Calculated properties

compound, space group, theory, remark, highest optical phonon frequency at Γ [1/cm]
Sc2SiTe, R3m, PBEsol, without LO-TO splitting, 315